- ZnTiO3 [R3c], on the lattice of ZnSnO3: r²SCANh calculated band gap 4.24 eV [observed: unstrained ZnTiO3 (R-3): band gap = 3.1 eV]